DFT results

Crystal; System; Functional; Shortest bond from adsorbate Ru to surface Ru [Å]; Shortest bond from adsorbate C to surface Ru [Å]; Longest Ru-C bond length within the adsorbate [Å]; Longest C-C bond length within the adsorbate [Å]; Longest C-O bond length within the adsorbate [Å]
Ru(tmm)(CO)3 adsorbed on Ru(0001) precovered with 10.1 O per nm²; 1.59 nm² cell, tmm: trimethylenemethane; rev-vdW-DF2; 2.78; 2.01; 2.51; 1.45; 1.18